Simulation summary

We ran r2SCAN+rVV10 on Cs2AgBSe4 [Pc] and found that its magnetic moment per atom is 0.00 Bohr magnetons per atom.
We ran r²SCAN on trigonal Mn<sub>2</sub>LiN<sub>3</sub> [P3<sub>1</sub>12] and found that its highest magnetic moment on any atom is 2.50 μB, its μ<sub>0M</sub> is 0.00 T, its unsigned degree of spin polarisation at E<sub>F</sub> is 0.0 % and its energy of the lowest non-ferromagnetic order relative to the ferromagnetic state is -38.2 meV per magnetic atom.